monoclinic C<sub>8</sub>H<sub>16</sub>Au<sub>2</sub>N<sub>8</sub>Ni (#12) by r2SCAN+rVV10 → net magnetization 0.06 μ_B/atom
tetragonal CrPt<sub>12</sub>Cu<sub>3</sub> (#123) by r²SCAN → net magnetization 0.00 μ_B/atom